Calculated properties

tetragonal InSnSeBr (space group P4/nmm) was studied in HSE06, where its calculated energy band gap equals 1.14 eV.

Within r²SCAN, 1T-silicon ditelluride is found to have a magnetization M of 0.00 μB/atom.

tetragonal NaPbSeBr (space group P4/nmm) was studied in optB86b-vdW, where its ΔEf equals -1.07 eV atom⁻¹.

Within r²SCAN, tetragonal HoAlSiO (space group P4/nmm) (remark: 4f moments left out) is found to have a magnetization M of 0.00 μB/atom.

monoclinic SiB3N3H4 (space group Cm) was studied in r2SCAN+rVV10, where its mean atomic volume equals 11.0 Å^3/atom.

Within r²SCAN, monoclinic Hf3F11 (space group C2) is found to have a magnetization M of 0.00 μB/atom.

Within r²SCAN, TiNiSi-type NbOsSi is found to have a ΔEf of -0.63 eV atom⁻¹.

cubic Cr3TiN4 (space group Pm-3m) was studied in r²SCAN, where its ΔEf equals -1.10 eV atom⁻¹.

orthorhombic Mg2ZrS4 (space group Cmmm) was studied in LDA, where its volumetric mass density equals 3.29 g cm⁻³.

Within r²SCAN, tetragonal Pt5PbGe (space group P4/nmm) is found to have a mean atomic volume of 16.9 Å^3/atom.

cubic TlCdBO3 (space group P2_13) was studied in HSE06, where its ΔEf equals -1.57 eV atom⁻¹.

Sc4B3C (space group R-3m) was studied in r²SCAN, where its ΔEf equals -0.69 eV atom⁻¹.

Within r²SCAN, orthorhombic Al2VO4(PO4) (space group Amm2) is found to have a magnetization M of 0.00 μB/atom.

Within r2SCAN+rVV10, Na(H2S)(SeH) (space group C2/m) is found to have an electron effective mass m* of 0.44 m_0.

Within PBEsol, with the gap widened to HSE06's, wurtzite beryllium oxide (carriers: holes) is found to have an ε∞ (scissor-corrected to the HSE06 gap) of 2.9 and a total (electronic + ionic) dielectric constant with the gap shifted to that of HSE06 of 6.9.

Within r²SCAN, hexagonal CaPd3Tl2 (space group P6mm) is found to have an e-ph-limited resistivity at 300 K, minimised over current direction of 3.88 micro-ohm cm.